DFT results

r²SCAN predicts that NiMnZr4As2 in Pm, #6 has a distance between the nearest nickel and arsenic atoms of 2.42 angstrom, a distance between the nearest manganese and arsenic atoms of 2.48 angstrom, a distance between the nearest zirconium and nickel atoms of 2.70 angstrom and a distance between the nearest zirconium and manganese atoms of 2.75 angstrom.
r²SCAN gives AlNi3Hf2 in P63/mmc, #194 an EFG V_zz (Hf) of 2.84 ×10²¹ V/m², an EFG asymmetry (Hf) of 0.00, an abs(C_Q) for Hf of 232 MHz, a frequency of the uppermost Hf NQR line of 49.6 MHz, an EFG V_zz (Ni) of 0.18 ×10²¹ V/m² and an EFG asymmetry (Ni) of 0.37.
r²SCAN predicts that GaZn2Sc in P4/mmm, #123 has an orbital-resolved DOS at E_F for Sc 3d (eV⁻¹ per Sc atom) of 1.16, an orbital-resolved DOS at E_F for Zn 3d (eV⁻¹ per Zn atom) of 0.016, an orbital-resolved DOS at E_F for Ga 4s (eV⁻¹ per Ga atom) of 0.015 and an orbital-resolved DOS at E_F for Ga 4p (eV⁻¹ per Ga atom) of 0.45.
r²SCAN gives Li6NICl2 in C2/m, #12 an enthalpy of formation of -1.3 eV per atom.
r²SCAN gives Pd9ZrTe2 in P4/mmm, #123 a maximum ρλ over the transport axes of 32.7 ×10⁻¹⁶ Ω m².
r2SCAN+rVV10 predicts that NaIrCl6 in C2/c has an effective mass m_n* for electrons 14° away from [101] of 3.3 m₀, a m_e*[010] of 5.3 m₀ and an effective mass of electrons at an angle of 22° to the normal of the (100) plane of 6.2 m₀.
HSE06 predicts that Sr3N2 in R-3c, #167 has a theoretical E_g (direct) of 1.15 eV and a theoretical band-gap energy (incl. SOC) of 1.01 eV.
r²SCAN gives Ti2TaCo3 in Imma an enthalpy of formation of -0.3 eV per atom.
r²SCAN predicts that CdGeAsP in I212121, #24 has an electron effective mass m* of 0.07 m₀.
r²SCAN predicts that CuMnIn4S8 in R3m has a maximum ρλ over the transport axes of 265 ×10⁻¹⁶ Ω m² and a charge-current spin polarization P_j of 100 %.
r2SCAN+U predicts that Ti4Ba3O9 in C2, #5 has a hole effective mass along [010] of 3.4 m₀, a m_h at 3° to [001] of 3.7 m₀ and a hole eff. mass (3° from bc-plane normal) of 18 m₀.
r2SCAN+rVV10 gives MgRb2Cl4 in I4/mmm, #139 an average Bader charge of Rb of 0.87 e, an average Bader charge of Mg of 1.74 e and an average Bader charge of Cl of -0.87 e.
r²SCAN gives PuLi4O4 in C2/m, #12 a total magnetic moment per atom of 0.0 Bohr magnetons per atom.
r2SCAN+rVV10 predicts that the 121Sb Mössbauer parameters of C6H18FeHgN4Sb2Se5 in P-1, #2 has an average isomer shift relative to InSb of -4.38 mm/s.
r²SCAN gives FeNb2B2 in P4/mbm, #127 an intraband plasma frequency of 3.03 eV, a r.m.s. Fermi speed of 3.47 ×10⁵ m/s, a ρ_0 × λ of 20.7 ×10⁻¹⁶ Ω m², a min. plasma freq. of 2.95 eV, an ω_p,max of 3.18 eV and a ρ × λ (best axis) of 19.4 ×10⁻¹⁶ Ω m².
r2SCAN+rVV10 predicts that GdNaK2Cl6 in Fm-3m, #225 has a conduction-band density-of-states effective mass of 24 m₀, a 300 K effective density of conduction-band states N_C of 2.9e+21 cm⁻³, a ΔE to next CB (same spin) of 0.07 eV, a ΔE from CBM to opposite-spin CBM of 0.99 eV, a m_h of 2.3 m₀ and a hole density-of-states effective mass of 8.7 m₀.